Simulation summary

| Formula | System | Theory | Remark | Result |
|---|---|---|---|---|
| Mg diffusion along the coincidence interface of Cu(111) with C-terminated 3C-SiC(-1-1-1) | matched at 13:9 surface cells, rotated by 13.9°, SiC strained by -1.4% and -1.4% | RPBE | the same calculation in r2SCAN missed its lab check; an idealized interface | segregation energy from its most stable site in bulk Cu (negative if bound) -0.90 eV |
| grain-boundary Mg in fcc Cu (Σ13 symmetric tilt, plane (510), axis [001]) | 1.02 solute atoms per nm² | DFT-r2SCAN | this method missed its lab check | segregation energy from its most stable site in bulk Cu (negative if bound) (most stable site) -1.03 eV |
| chlorine diffusion along the CSL heterointerface of Cu(111) and O-terminated low-quartz SiO2(0001) | matched at 4:1 surface cells, rotated by 0°, SiO2 strained by 2.8% and 2.8% | DFT-r2SCAN | this method missed its lab check; an idealized interface | segregation energy from its most stable site in bulk Cu (negative if bound) -2.38 eV |
| Mn diffusion along the coincidence interface of Cu(111) with bcc Ta(110) | matched at 14:10 surface cells, rotated by 10.2°, Ta strained by 3.1% and -2.7% | DFT-PBEsol | the same calculation in r2SCAN missed its lab check; an idealized interface | segregation energy from its most stable site in bulk Cu (negative if bound) -0.19 eV |